Computed values

Calculations on HfCl4 adsorbed on a full inhibitor layer of aniline (bound by aniline → C6H6N* + ½ H2; 3.3 per nm²), less one molecule per cell, on clean Ru(10-10) (A = 0.92 nm² per cell) with optB88-vdW//r²SCAN+rVV10 (remark: not checked against measurements; its electronic state is in doubt; r2SCAN+rVV10's magnetism here may be an artefact) yield a molecular adsorption energy (negative if bound) of -1.60 eV.
Calculations on tetrakis(dimethylamido)hafnium adsorbed on a full inhibitor layer of aniline (bound by aniline → C6H6N* + H*; 1.7 per nm²) on bare amorphous HfO2 (1.19 nm² cell) with optB88-vdW//r²SCAN+rVV10 (remark: not checked against measurements; one patch of a glass that a learned potential made) yield a molecular adsorption energy (negative if bound) of -1.85 eV.
Calculations on (cyclopentadienyl)tris(dimethylamido)hafnium adsorbed on a full inhibitor layer of (dimethylamino)dimethyl(octyl)silane (bound by SiMe2(nOct)(NMe2) → SiC11H26N* + CH3*; 1.3 per nm²) on clean W(110) (A = 1.48 nm² per cell) with rev-vdW-DF2//r²SCAN+rVV10 (remark: not checked against measurements) yield a molecular adsorption energy (negative if bound) of -0.83 eV.
With r²SCAN+rVV10, we obtain for MoO2Cl2 adsorbed on a full inhibitor layer of acetic acid (bound by AcOH → C2H3O2* + ½ H2; 6.7 per nm²), less one molecule per cell, on clean Cu(111) (A = 1.48 nm² per cell) (remark: not checked against measurements; a small barrier may precede the bound state; the inhibitors move aside, over an unknown barrier) a molecular adsorption energy (negative if bound) of -1.79 eV.
Calculations on RuO4 adsorbed on a full inhibitor layer of methanesulfonic acid (bound by MeSO3H → CH3SO3* + ½ H2; 5.6 per nm²), less one molecule per cell, on clean (100)-oriented TiN surface (A = 1.78 nm² per cell) with rev-vdW-DF2//r²SCAN+rVV10 (remark: not checked against measurements) yield a molecular adsorption energy (negative if bound) of -3.66 eV.
With HSE06-D3(BJ)//r²SCAN+rVV10, we obtain for dicobalt hexacarbonyl tert-butylacetylene adsorbed on a full inhibitor layer of (dimethylamino)trimethylsilane (bound by SiMe3(NMe2) + H* → SiC3H9* + C2H7N; 2.8 per nm²) on non-crystalline SiO2 with 4.1 surface OH groups per square nanometer (A = 1.45 nm² per cell) (remark: not checked against measurements; one patch of a glass that a learned potential made; the slab has a lower form) a molecular adsorption energy (negative if bound) of -0.67 eV.